DFT results

formula; symmetry; system; method; remark; result
IrZnZr2; P2_1/m; (001)-oriented surface, 12.2-Å-thick slab; SG4; -; work function 3.0 eV
Ag6CaSr2; -; slab cut parallel to the (10-10) plane, ~7 Å thick ({11-20} of the parent hexagonal lattice), outermost Ag replaced by Au; LDA; doubtful: the k-mesh, or the interpolation on it, may be too coarse; work function 3.8 eV
BaSrF2; R-3m; -; PET-MAD-S 1.6 (machine-learned potential); -; lowest zone-center optical phonon frequency (negative if imaginary) 75.80 cm-1
L12 Ni3Fe; Pm-3m; Mo substituting for Ni, 1 in 24; r2SCAN; doubtful; "average DOS within approximately ±0.4 eV of the Fermi level 0.661 states/eV per atom; spin polarisation near the Fermi level -53.69 %; total spin magnetic moment of the cell 38.65 μB; maximum spin magnetic moment on a single atom 3.126 μB"
GeSiS3; P21/c; sheet, 1 layer; r2SCAN+rVV10; -; E_vac − E_CBM 3.3 eV
MgNi2Si2; I4/mmm; (100)-oriented surface, 11.4-Å-thick slab; HSE06; -; theoretical energy band gap 0.0 eV
VW5Mo6; Immm; -; r2SCAN; -; average DOS within approximately ±0.4 eV of the Fermi level 0.461 states/eV per atom
CuBi4Te7; P-3m1; Sn substituting for Bi (site 2 of 2), 1 in 12; TM; -; average DOS within approximately ±0.4 eV of the Fermi level 0.483 states/eV per atom
InScSr; P4/nmm; (100)-oriented surface, 12.3-Å-thick slab; r2SCAN; -; "mean NN distance 3.063 angstrom; film thickness (nucleus to nucleus) 9.856 angstrom; shortest nearest-neighbor distance 2.855 angstrom"
GeY; Pnma; -; r2SCAN; -; average volume per atom 23 Å³ per atom
CrIr2Mn3Ti6; Amm2; -; HSEsol; -; theoretical energy band gap 0.0 eV
C2CsK; Pnma; (010)-oriented surface, 14.6-Å-thick slab; HSE06; -; theoretical min. direct gap 3.400 eV